Simulation summary

formula & space group & case & theory & result \\
\hline
ordered GeS$_{1.5}$Se$_{0.5}$ & - & free-standing 2D crystal, cell parameters taken from Sn$_{2}$S$_{3}$Se & LDA & electron affinity χ 6.3 eV \\
In$_{5}$P$_{2}$BiSb$_{2}$ & R3m & - & SevenNet-0 (machine-learned potential) & ΔH$_{f}$ -0.1 eV atom⁻¹ \\